At the PBEsol ΔSCF on r²SCAN+rVV10 geometries level, a surface Zr atom (bonded to 6 O, and to O of the adsorbate; 1.2 Å below the adsorbate-free surface's top heavy atom) beside intact adsorbed AlMe2(OiPr) on hydroxylated m-ZrO2(-111) slab with 4.5 bridge-bonded OH per nm² of surface (coverage 0.75 × 10¹⁴ cm⁻²) (remark: its lab check passed, but had no case like this; its calibration, in a metal, may not carry over; a bond of the surface opens; less sure for a transition metal in a compound) shows a Zr 3d5/2 BE (vs. E_vac of the adsorbate-free surface, one-point calibration to experiment) of 185.96 eV.